Within LDA, KSnAs in P3m1 is found to have an elastic Debye temperature of 214.9 K. Hf3VCN2 in I4mm was studied in SG4, where its density of states within about 0.2 eV of the Fermi level equals 0.472 states/eV per atom. Within TM, AuIr3 in Cmmm, no. 65 is found to have a volume of 14.7 Å³/atom. Pt4RuFe3 in I4/mmm, no. 139 was studied in GGA-PBEsol (remark: not the ground state), where its density of states within about 0.4 eV of the Fermi level equals 0.901 states/eV per atom, its spin polarisation near the Fermi level equals -17.61 %, its shear modulus (Hill average) equals 125.9 GPa, its Young's modulus (Hill average) equals 323.6 GPa, its highest zone-centre vibration of the computed cell equals 250.0 cm⁻¹ and its largest spin moment on one atom equals 3.081 μB.